First-principles data

Formula, Symmetry, Case, Method, Remark, Result
NbN (niobium nitride), Fm-3m, -, PBEsol, doubtful, density of states within about 0.2 eV of the Fermi energy 0.433 states/eV per atom
TiHfCN, R3m, -, revTPSS, -, density of states within about 0.2 eV of the Fermi energy 0.296 states/eV per atom; average Fermi velocity 6.750 10⁵ m/s
NbMoSe4, Cm, -, rev-vdW-DF2, -, density of states within about 0.2 eV of the Fermi energy 0.585 states/eV per atom
SrIr2, Fd-3m, -, PBEsol, -, density of states within about 0.2 eV of the Fermi energy 1.020 states/eV per atom
ordered W0.5Mo0.5N, P-3m1, "+3% uniaxial strain along [1-100], other dimensions held", PBEsol, -, density of states within about 0.2 eV of the Fermi energy 0.453 states/eV per atom; average Fermi velocity 7.110 10⁵ m/s; strain energy E_s 16.47 meV per atom; longitudinal stress in uniaxial tension (+) or compression (−) 17.65 GPa
NaMoO3, Pm-3m, -, r²SCAN+rVV10, doubtful, density of states within about 0.2 eV of the Fermi energy 0.202 states/eV per atom
Ge2Ga2Te5, P-3m1, -, r²SCAN+rVV10, -, density of states within about 0.2 eV of the Fermi energy 0.343 states/eV per atom
ordered Ta0.5Nb0.5Ru3, P4/mmm, -0.8% biaxial strain in the (001) plane, LDA, -, density of states within about 0.2 eV of the Fermi energy 1.099 states/eV per atom; average in-plane stress (tensile positive) -3.299 GPa